Computed values

moissanite-6H (silicon carbide), substitutional Mn on the Si site (Mn_Si) (site 3 of 3), 1 in 24 | r2SCAN | lattice parameter a: 3.085 Å | lattice parameter c: 15.13 Å | ⟨d_NN⟩ (dopant site, 4-fold coordination): 1.964 Å | relative change in mean atomic volume: 0.586 %
Ga2InPd8 in Immm, no. 71 | r2SCAN | average volume per atom: 15.5 Å³/atom
GaSc(1 0 0) surface in Cmcm, no. 63, 11.9 Å film | PBEsol | computed electronic band gap: 0.00 eV
Al8NiY2 in P4/mmm, no. 123, neutral antisite Al on the Y sublattice (Al_Y), 33-atom cell | rMS-RPBEl | near-Fermi-level density of states (DOS, window half-width ≈ 0.4 eV): 0.336 states/eV per atom
Pt3CoFe2 in P4/mmm, no. 123 | r2SCAN | near-Fermi-level density of states (DOS, window half-width ≈ 0.4 eV): 0.670 states/eV per atom | spin polarization ratio near the Fermi energy: -57.37 % | highest spin magnetic moment among all atomic sites: 3.266 μB
Nb8Ta3(0 0 1) surface in C2/m, no. 12, 6.2 Å film | r2SCAN | average nearest-neighbor distance: 2.707 Å | distance between the top and bottom atomic planes of the slab: 5.079 Å | shortest interatomic distance: 2.552 Å
CdNa6Ge2 in C2/m, no. 12, neutral antisite Na on the Cd sublattice (Na_Cd), 36-atom cell | PBEsol (remark: doubtful) | near-Fermi-level density of states (DOS, window half-width ≈ 0.4 eV): 0.273 states/eV per atom
Cr2W6V3(1 1 0) surface in C2/m, no. 12, 8.5 Å film | PBEsol | E_vac − E_F: 4.65 eV
Zr2Pd2Au in Cmcm, (001) surface, 4.9 Å film | PET-OMat-S (machine-learned potential) | surface energy γ: 1.30 J/m2
Pt2Sn4Ta2PSe15 in P3m1, no. 156, far pair | rVV10 | near-Fermi-level density of states (DOS, window half-width ≈ 0.4 eV): 0.372 states/eV per atom
In2Li3(10-11) surface in R-3m, no. 166, 11.7 Å film | PBEsol | average nearest-neighbor distance: 2.854 Å | distance between the top and bottom atomic planes of the slab: 11.50 Å | shortest interatomic distance: 2.782 Å
Ta6W5Ru in Immm, neutral H interstitial, 24-atom cell | LDA | near-Fermi-level density of states (DOS, window half-width ≈ 0.4 eV): 0.494 states/eV per atom
FeLiRb2F6 in Fm-3m, no. 225, substitutional Sn on the Fe site (Sn_Fe), 1 in 4 | r2SCAN | lattice parameter a: 8.226 Å | ⟨d_NN⟩ (dopant site, 6-fold coordination): 1.979 Å | relative change in mean atomic volume: 1.852 %
Ir6Y2B in Fm-3m, no. 225 | PET-OMat-S (machine-learned potential) | bulk modulus: 222 GPa
ZrVCN(11-20) surface in R-3m, no. 166, 4.6 Å film | LDA (remark: doubtful: it includes the strain energy of another functional's geometry) | surface energy γ: 3.07 J/m2
anti-K2NiF4-type K4OBr2(1 0 0) surface, 5.1 Å film | r2SCAN+D4 | CBM depth below vacuum: 1.07 eV
InAg2Sr5 in Fmmm, no. 69 | optB88-vdW | near-Fermi-level density of states (DOS, window half-width ≈ 0.4 eV): 0.820 states/eV per atom
Rh3Ta in P63/mmc, no. 194 | r2SCAN | lattice parameter a: 5.472 Å | lattice parameter c: 13.35 Å | theoretical density: 14.09 g/cm³ | average nearest-neighbor distance: 2.700 Å | shortest interatomic distance: 2.675 Å
Ni2PtSc3 in P4/mmm, no. 123, substitutional Lu on the Sc site (Lu_Sc) (8-fold site), 1 in 12 | r2SCAN+rVV10 | near-Fermi-level density of states (DOS, window half-width ≈ 0.4 eV): 0.610 states/eV per atom
SrLaAsS in R3m, neutral La vacancy, 28-atom cell, from the pure elements | HSE06 (remark: doubtful: it includes the strain energy of another functional's geometry) | formation enthalpy: 7.29 eV
CdSiSb2 in I-42d, Ga substituting for Si, 1 in 8 | PBEsol (remark: doubtful) | substitution energy E_sub: -0.32 eV
In2Al2IrBa in Pmc21, no. 26 | PET-OMat-S (machine-learned potential) | v_t (polycrystal): 2.022 km/s | Debye temperature from elastic wave velocities: 232.4 K
ZnPtHfMg(1 1 0) surface in F-43m, no. 216, 6.8 Å film | PET-OMAD-S (machine-learned potential) | surface energy γ: 1.42 J/m2
CuY3O(1 0 0) surface in Cmcm, no. 63, 7.1 Å film | HSE06 | near-Fermi-level density of states (DOS, window half-width ≈ 0.4 eV): 0.577 states/eV per atom